Computed values

Ni12LaB6 (Cmc21, No. 36) by r2SCAN -> magnetic moment 0.00 μB/atom
Cu16LuGd15O48 (R3, No. 146) by HSE06 (remark: the magnetic order is undecided) -> magnetic moment 0.09 μB/atom
La3Cr2N6 (I4/mmm) by PBEsol -> magnetic moment 0.00 μB/atom
SrAu2S4O16 (Fddd, No. 70) by HSE06 -> magnetic moment 0.00 μB/atom
Sc2SiS (R-3m, No. 166) by r2SCAN -> magnetic moment 0.00 μB/atom
V15TaSi8O56 (R3, No. 146) by r2SCAN -> magnetic moment 0.00 μB/atom
In24HfAs7Se24 (P1) by r2SCAN+rVV10 (remark: the magnetic order is undecided) -> magnetic moment 0.02 μB/atom
Ir4Tm5Ge10 (P4/mbm, No. 127) by r2SCAN (remark: 4f moments left out) -> magnetic moment 0.00 μB/atom
ordered Mg0.5Cd0.5Te (R3m, No. 160) by r2SCAN -> magnetic moment 0.00 μB/atom
Ni2Y5Te2 (Cmcm, No. 63) by r2SCAN -> magnetic moment 0.00 μB/atom
NiZrSi2 (Cmcm, No. 63) by r2SCAN -> magnetic moment 0.00 μB/atom
VMoAs2 (Pmc21) by r2SCAN -> magnetic moment 0.00 μB/atom
MnB11S12O54 (P1, No. 1) by r2SCAN+rVV10 (remark: the magnetic order is undecided) -> magnetic moment 0.05 μB/atom
NiHf5As3 (P63/mcm, No. 193) by r2SCAN -> magnetic moment 0.00 μB/atom
Zn3CaO4 (Cm, No. 8) by B3LYP -> magnetic moment 0.00 μB/atom
W12Zn11PbO48 (C2, No. 5) by r2SCANh -> magnetic moment 0.00 μB/atom
Pt4Pd (I4/m, No. 87) by r2SCAN (remark: the magnetic order is undecided) -> magnetic moment 0.21 μB/atom
Sc3Se (Pnma, No. 62) by r2SCAN (remark: the magnetic order is undecided) -> magnetic moment 0.00 μB/atom
PtPd6Li (Fm-3m, No. 225) by r2SCAN (remark: the magnetic order is undecided) -> magnetic moment 0.14 μB/atom
hexagonal Ga3Pu by r2SCAN -> magnetic moment 0.00 μB/atom
Pt2W (Immm, No. 71) by r2SCAN -> magnetic moment 0.00 μB/atom
MnSr8Ba7O16 (C2/m, No. 12) by r2SCAN0 (remark: the magnetic order is undecided) -> magnetic moment 0.00 μB/atom
Hf3Si2 (P4/mbm, No. 127) by r2SCAN -> magnetic moment 0.00 μB/atom
TiNaKO3 (C2/c, No. 15) by r2SCAN+rVV10 -> magnetic moment 0.00 μB/atom
GaTa4C3 (P63/mmc, No. 194) by r2SCAN -> magnetic moment 0.00 μB/atom
Y6Tl3O2 (I4/mmm) by r2SCAN+rVV10 -> magnetic moment 0.00 μB/atom
ZnCdMg2S4 (I-42m, No. 121) by r2SCANh -> magnetic moment 0.00 μB/atom
Ta3YN6 (P21/m, No. 11) by PBEsol -> magnetic moment 0.00 μB/atom
Sn4Sr3Sb (I4/mcm, No. 140) by r2SCAN+rVV10 -> magnetic moment 0.00 μB/atom
HfCl (hafnium monochloride) (R-3m, No. 166) by r2SCAN+rVV10 -> magnetic moment 0.00 μB/atom
Sn15FeTe16 (Fmm2, No. 42) by r2SCAN+rVV10 -> magnetic moment 0.00 μB/atom
4H-BaRhO3 (P63/mmc) by r2SCAN -> magnetic moment 0.20 μB/atom